DFT results

Q: What does r2SCANh give for Lu12AgTa3O28 in P2?
A: The volume is 13 Å³ per atom.

Task: estimate the band alignment in G0W0 (on r2SCAN's bands) result for a (010)-oriented surface of Ba2(PO4)I in Pbcm.
Answer: ionisation energy by G0W0 at the most stable face 7.72 eV and electron affinity by G0W0 at the most stable face 1.20 eV